Simulation summary

Ta at a Σ = 5 (001) twist boundary in fcc Ir, substituted for the most compressed Ir atom, one solute atom per 0.74 nm² of grain boundary by r2SCAN meta-GGA (remark: this method missed its lab check) → E_seg relative to a substitutional site in bulk Ir (negative if bound) 0.16 eV